Calculated properties

cubic OsAl (space group Pm-3m), Al-rich by 0.2 at.% / PBEsol + transition-state theory with r2SCAN vibrations (remark: the same calculation in r2SCAN missed its lab check on diffusion in compounds; a lower path may exist) / activation energy for net-transport (non-tracer) diffusion of whole formula units at 300 °C: 3.95 eV / lg(D/(cm²/s)) for net, non-tracer transport of entire formula units, T = 100 °C: -57.3 / lg(D/(cm²/s)) for net, non-tracer transport of entire formula units, T = 300 °C: -38.7 / lg(D/(cm²/s)) for net, non-tracer transport of entire formula units, T = 400 °C: -33.5
monoclinic Al8Mo3 (space group C2/m), Mo-rich by 0.2 at.%, β = 101° / PBEsol + transition-state theory with r2SCAN vibrations (remark: the same calculation in r2SCAN missed its lab check on diffusion in compounds; a lower path may exist) / Ea of the formula-unit net-transport diffusivity (not tracer) at 300 °C, ∥ b: 2.27 eV / log10 of the mass-transport (not tracer) diffusion coefficient of whole formula units in cm²/s at 100 °C along the b axis: -35.4 / log10 of the mass-transport (not tracer) diffusion coefficient of whole formula units in cm²/s at 300 °C along the b axis: -24.7 / log10 of the mass-transport (not tracer) diffusion coefficient of whole formula units in cm²/s at 400 °C along the b axis: -21.7